{"compound": "RhCdIn", "space_group": "Imma, #74", "method": "DFT-LDA", "formation energy from the elements [eV per atom]": -0.3}
{"compound": "MgSnSiO5", "space_group": "Cc, #9", "method": "DFT (PBEsol)", "remark": "doubtful", "harmonic average of the effective mass of holes over crystal directions [m_e]": 3.423}
{"compound": "Cd5SSe4", "space_group": "R3m", "method": "PET-OMat-S (machine-learned potential)", "formation energy from the elements [eV per atom]": -0.6}
{"compound": "Fr2CsScF6", "space_group": "I4/m, #87", "method": "DFT (r2SCAN)", "remark": "doubtful", "harmonic average of the effective mass of holes over crystal directions [m_e]": 4.346}